hybrid DFT (HSE06) gives NaBa₃GaAs₂Te₂ (space group #14) a computed bandgap energy of 1.63 eV. r²SCAN+rVV10 gives NaInGeSe4 (space group I222) a shear modulus μ of 11 GPa and a Young's modulus of elasticity of 27 GPa. DFT (r2SCAN) predicts that CsRbSc₆Hf₄N₁₂ (space group #10) has a mass density of 7.24 g/cm3 and a crystal binding energy relative to isolated atoms of 6.36 eV per atom. a fit to the RPA's screening (on r²SCAN's bands) predicts that AgCuCdSiSe₄ (space group #82) has an inverse range of the dielectric screening of 1.22 Å⁻¹.